Calculated properties

| Compound | Symmetry | Method | Plasma energy [eV] | Fermi-surface rms average of v$_{F}$ [×10⁵ m/s] | Product of resistivity and mean free path [×10⁻¹⁶ Ω m²] | Lowest plasma frequency ω$_{p}$ [eV] | ħω_p (max) [eV] | ρ × λ (best axis) [×10⁻¹⁶ Ω m²] |
|---|---|---|---|---|---|---|---|---|
| Ag$_{2}$CuSiSe$_{4}$ | I$\bar{4}$ | r²SCAN | 2.17 | 1.98 | 23.3 | 2.00 | 2.25 | 20.7 |
| Pt$_{4}$Cu$_{4}$Au$_{5}$ | I4/m | r²SCAN | 4.49 | 5.32 | 14.9 | 4.49 | 4.50 | 14.6 |
| ZrPt$_{9}$In$_{2}$ | P4/mmm | r²SCAN | 3.58 | 3.73 | 16.0 | 3.44 | 3.65 | 15.1 |
| Pd$_{8}$SiTe$_{2}$ | C2/m | r²SCAN | 3.53 | 4.74 | 20.3 | 2.82 | 3.91 | 16.1 |